First-principles data

crystal & system & theory & remark & result \\
\hline
the reaction Ti(CH3CH(CH2)CH3)CpCl2* + H* → TiCpCl2* + CH3CH(CH3)CH3* on Al-terminated γ-TiAl(110) & - & harmonic transition-state theory on r²SCAN+rVV10//rev-vdW-DF2 & the same calculation in rev-vdW-DF2 missed its lab check on barriers; the barrier may be far too high, as the path may not begin at the reactant's lowest pose; the slab's lower magnetic state isn't used & log₁₀(k_1/s⁻¹), forward step, per site with θ = 1 for each adsorbed reactant, T = 200 °C -2.7; log₁₀(k_1/s⁻¹), forward step, per site with θ = 1 for each adsorbed reactant, T = 300 °C 0.1; log₁₀(k_1/s⁻¹), forward step, per site with θ = 1 for each adsorbed reactant, T = 400 °C 2.1 \\
the reaction CH3* → CH2* + H* on Mo(321) & - & harmonic transition-state theory on optB88-vdW//rev-vdW-DF2 & the same calculation in rev-vdW-DF2 missed its lab check on barriers & log10(k_1/s⁻¹), forward step, T = 200 °C 5.3; log10(k_1/s⁻¹), forward step, T = 300 °C 6.5; log10(k_1/s⁻¹), forward step, T = 400 °C 7.4; log10 of the reverse rate constant in s⁻¹ at 300 °C, per site at unit coverages 5.3 \\
dissociation of adsorbed CH3NCH into adsorbed CH3NC and H on Ru(0001) & - & harmonic transition-state theory on optB88-vdW//rev-vdW-DF2 & the same calculation in rev-vdW-DF2 missed its lab check on barriers & log10(k_1/s⁻¹), forward step, T = 200 °C 6.5; log10(k_1/s⁻¹), forward step, T = 300 °C 7.8; log10(k_1/s⁻¹), forward step, T = 400 °C 8.7; log10 of the reverse rate constant in s⁻¹ at 300 °C, per site at unit coverages 6.9 \\
dissociation of adsorbed CH2C(CH)OH into adsorbed CH2C(CH)O and H on Rh(111) & - & harmonic transition-state theory on rev-vdW-DF2 & this method missed its lab check on barriers & log10(k_1/s⁻¹), forward step, T = 200 °C 5.6; log10(k_1/s⁻¹), forward step, T = 300 °C 6.8; log10(k_1/s⁻¹), forward step, T = 400 °C 7.7; log10 of the reverse rate constant in s⁻¹ at 300 °C, per site at unit coverages 7.2 \\
dissociation of adsorbed CO into C and O adatoms on Ir(111) with 3.9 preadsorbed C atoms per nm² & 1.03 nm² cell & harmonic transition-state theory on rev-vdW-DF2 & this method missed its lab check on clean surfaces' barriers; the barrier may be too high, as the path starts above the reactants' lowest state; the search may have missed a lower arrangement of the layer & log10(k_1/s⁻¹), forward step, T = 200 °C -28.2; log10(k_1/s⁻¹), forward step, T = 300 °C -21.2; log10(k_1/s⁻¹), forward step, T = 400 °C -16.2; log10 of the reverse rate constant in s⁻¹ at 300 °C, per site at unit coverages 0.1; decadic logarithm of the reactive sticking coefficient at 300 °C in the absence of blocking by the layer -19.9 \\
splitting of chemisorbed CH2CHCH2 into adsorbed CH2CCH2 and a hydrogen adatom on Al-terminated θ-CuAl2(001) & - & harmonic transition-state theory on rev-vdW-DF2 & this method missed its lab check on barriers & log10(k_1/s⁻¹), forward step, T = 200 °C 0.3; log10(k_1/s⁻¹), forward step, T = 300 °C 2.6; log10(k_1/s⁻¹), forward step, T = 400 °C 4.2; log10 of the reverse rate constant in s⁻¹ at 300 °C, per site at unit coverages 4.5 \\
reaction SiClI* → SiI* + Cl* on Si-terminated ZrSi2(021) (axes c < a < b) & - & harmonic transition-state theory on r²SCAN+rVV10//rev-vdW-DF2 & the same calculation in rev-vdW-DF2 missed its lab check on barriers; the saddle is mainly another motion than the bond's breaking & log10(k_1/s⁻¹), forward step, T = 200 °C 8.7; log10(k_1/s⁻¹), forward step, T = 300 °C 9.4; log10(k_1/s⁻¹), forward step, T = 400 °C 9.8; log10 of the reverse rate constant in s⁻¹ at 300 °C, per site at unit coverages 1.5 \\
H transfer from adsorbed acac to the Cu(111) surface to form adsorbed CH3C(O)CHC(CH2)O & acac: acetylacetonate & harmonic transition-state theory on rev-vdW-DF2 & this method missed its lab check on barriers & log10(k_1/s⁻¹), forward step, T = 200 °C 1.3; log10(k_1/s⁻¹), forward step, T = 300 °C 3.1; log10(k_1/s⁻¹), forward step, T = 400 °C 4.4; log10 of the reverse rate constant in s⁻¹ at 300 °C, per site at unit coverages 7.3 \\
HCO(ads) → CH(ads) + O(ads) on Al-terminated Al3Ta(110) & - & harmonic transition-state theory on rev-vdW-DF2 & this method missed its lab check on barriers & log10(k_1/s⁻¹), forward step, T = 200 °C 12.5; log10(k_1/s⁻¹), forward step, T = 300 °C 12.6; log10(k_1/s⁻¹), forward step, T = 400 °C 12.7; log10 of the reverse rate constant in s⁻¹ at 300 °C, per site at unit coverages -2.1 \\
the reaction SiCl2I* → SiCl2* + I* on Si-terminated IrSi(011) (axes b < a < c) & - & harmonic transition-state theory on RPBE//rev-vdW-DF2 & - & log10(k_1/s⁻¹), forward step, T = 200 °C 10.9; log10(k_1/s⁻¹), forward step, T = 300 °C 11.2; log10(k_1/s⁻¹), forward step, T = 400 °C 11.4; log10 of the reverse rate constant in s⁻¹ at 300 °C, per site at unit coverages 4.6 \\
the reaction CHCC* → CH* + C2* on Si-terminated C49-TiSi2(021) (axes a < c < b) & - & harmonic transition-state theory on optB88-vdW//rev-vdW-DF2 & the same calculation in rev-vdW-DF2 missed its lab check on barriers & log10(k_1/s⁻¹), forward step, T = 200 °C -2.5; log10(k_1/s⁻¹), forward step, T = 300 °C 0.2; log10(k_1/s⁻¹), forward step, T = 400 °C 2.1; log10 of the reverse rate constant in s⁻¹ at 300 °C, per site at unit coverages 1.7 \\